DFT results

Formula  Space group  Theory  Remark  Result
GaAlPSb  Pmm2  PET-MAD-S 1.6 (machine-learned potential)  without LO-TO splitting  highest phonon wavenumber at q = 0 (without LO–TO splitting) 392 cm⁻¹
inverse perovskite LiBaF₃  -  r2SCAN  -  E_form -3.8 eV/atom